zinc-blende GaAs, Pd substituting for Ga, charge 0, spin 3/2, about Td symmetry, nucleus: As with 4 Ga at 2.45 to 2.46 Å, 10.12 Å from the atom with the most spin, mean of 12 alike by HSE06 (remark: the ground state is unsure) => ⁷⁵As NQCC 1.20 MHz, Voronoi spin population of the atom 0.008 electrons, l = 1 component of the spin population in the atom's PAW sphere 0.004 electrons